First-principles data

Compound	Symmetry	Theory	Lowest optical phonon at the zone centre (negative if imaginary) [cm⁻¹]	Mean electronic relative permittivity	Long-wavelength refractive index (mean over directions)	Birefringence (extraordinary less ordinary index)
CsInI2	R-3m	r²SCAN	30.20	3.808	1.952	-0.115